Computed values

- BeP$_2$ (space group C2/c), Mg$_\text{Be}$ (site 2 of 2), sublattice concentration 1/8: DFT-r2SCAN a-axis lattice constant 10.20 angstrom, cell parameter along the b axis 10.21 angstrom, lattice parameter c 8.055 angstrom, avg. dopant–NN distance (4 neighbors) 2.399 angstrom, relative change in mean atomic volume 4.898 %
- ZrAgZn$_2$ (space group Cmcm): SG4 DOS within ~0.4 eV of E$_F$ 0.515 states/eV per atom